amorphous InGaZnO4 generated with a cooling rate of 270 K/ps, O atom (bonded to 1 In, 1 Ga and 1 Zn; 3.84 Å from the defect) at interstitial H (charge -1; as H on metal; nearest metals Zn at 1.7 Å, In at 2.0 Å, Zn at 2.1 Å, Ga at 2.7 Å and Ga at 3.4 Å) by LAK on r2SCAN geometries (remark: such values missed their lab check; a learned potential made the glass; usually not the lowest form at this charge) -> ¹⁷O C_Q -5.25 MHz